First-principles data

| Compound | Space group | Theory | Real part of the dielectric function at 633 nm | Imaginary part of the dielectric constant at a wavelength of 633 nm |
|---|---|---|---|---|
| Sr2ZnGa3 | #69 | r2SCAN | -8.7 | 9.3 |
| La3Pd2Au | R-3c | r2SCAN | -9.4 | 16 |
| CaLa2MgNi | P4/mmm | r2SCAN | -4.1 | 18 |
| BaMg9In3 | C2/m | r2SCAN | -22 | 21 |
| La2Pd2Sn | Immm | r2SCAN | 0.37 | 19 |
| Rh4AuGa3 | #123 | r2SCAN | 1.3 | 22 |
| Mg4ZrPt15 | #123 | r2SCAN | 4.4 | 31 |
| CeAgAsO | P4/nmm | r2SCAN | -5.3 | 7.5 |
| HfNi4Rh | #216 | r2SCAN | -5.9 | 24 |
| AgZnAl2 | #166 | r2SCAN | -18 | 25 |
| La4BiTe2Se | #10 | r2SCAN+rVV10 | 4.8 | 4.2 |
| PtIrSe4 | #10 | r2SCAN+rVV10 | 7.0 | 15 |
| BaSr2Mg2Ga2 | R-3m | r2SCAN | -3.9 | 16 |
| Ti6AlSb2 | #189 | r2SCAN | 1.4 | 16 |
| La2MgIr3As4 | #115 | r2SCAN | 3.5 | 11 |
| CeFeGe3 | I4mm | r2SCAN | 8.2 | 21 |
| Ti6C2O2N | C2/m | r2SCAN | -4.8 | 16 |
| Sr2IrAuC | P4/mmm | r2SCAN | 0.63 | 15 |
| La5CoBi2 | #55 | r2SCAN+rVV10 | 5.6 | 15 |
| CaRh2Cu4 | #139 | r2SCAN | -5.9 | 18 |
| NiIrSi2 | #26 | r2SCAN | 8.8 | 19 |
| TiP-type HfAs | P63/mmc | r2SCAN | -2.6 | 18 |
| Y3Pd5Al | Imma | r2SCAN | -4.7 | 14 |
| NiPt | #59 | r2SCAN | -16 | 26 |
| CaRh3P2 | #12 | r2SCAN | 0.92 | 22 |
| SrAgIn | Pnma | r2SCAN | -5.2 | 22 |
| Mg8Ni2Pd | #12 | r2SCAN | -8.6 | 22 |
| NbGa | #63 | r2SCAN | 2.5 | 21 |
| ScRhIn | #62 | r2SCAN | 1.9 | 24 |
| YAsO | #44 | r2SCAN | 7.2 | 20 |
| YGaAl2 | #63 | r2SCAN | 3.8 | 25 |
| Zr2Cu3Zn4 | #69 | r2SCAN | -4.9 | 28 |